Calculated properties

Task: estimate the GGA-PBE result for cubic CaTiO₃ (Pm-3m starting model).
Answer: formation energy -3.09 eV per atom
As measured, CaTiO3 (α) has a formation enthalpy of -1658.5 kJ/mol (298 K).

Q: What does MACE-MPA-0 (machine-learned potential) give for Cd1 O3 Sn1 (space group R32)?
A: The shear modulus (VRH average) is 47.27 GPa, the VRH-averaged elastic modulus E is 127.3 GPa, the elastic stiffness constant C11 is 225.1 GPa, the elastic stiffness constant C12 is 132.7 GPa, the elastic stiffness constant C13 is 90.06 GPa and the elastic stiffness constant C33 is 186.3 GPa.

Task: estimate the GGA-PBEsol result for Co1 Cu1 Nb1 (space group Imma).
Answer: atomic volume 12.7 Å3/atom

Task: estimate the GGA-PBEsol result for YSc2In2N5 (space group P1).
Answer: polycrystalline longitudinal elastic wave velocity vl 7.173 km s⁻¹, shear sound speed (polycrystalline) 4.113 km s⁻¹ and Debye temperature from elastic constants 588.4 K

Q: What does MACE-MPA-0+D3(BJ) (machine-learned potential) give for Ge1 O7 Si1 Y2 (space group Cm)?
A: The shear modulus (VRH average) is 49.53 GPa, the VRH-averaged elastic modulus E is 131.6 GPa, the polycrystalline Poisson's ratio ν (Hill average) is 0.329, the polycrystalline longitudinal elastic wave velocity vl is 6.725 km s⁻¹, the shear sound speed (polycrystalline) is 3.396 km s⁻¹ and the Debye temperature from elastic constants is 473.4 K.

Task: estimate the GGA-PBEsol result for Al1 F5 Ni1 (space group C2/m) (biaxial ε∥ = +1.6%, (001) plane) (remark: doubtful).
Answer: total energy per atom referenced to zero strain 3.970 meV per atom

Task: estimate the GGA-PBE result for Ce1 O3 Sr1 (space group P3m1) (biaxial ε∥ = -2%, (0001) plane).
Answer: frequency of the lowest Γ-point optical mode (negative values denote imaginary frequencies) 107.7 1/cm, average high-frequency dielectric constant 5.633 and long-wavelength index of refraction (isotropic average) 2.373

Q: What does GGA-PBE give for hexagonal Na₃Sb (space group P6₃/mmc)?
A: The incompressibility is 20 GPa.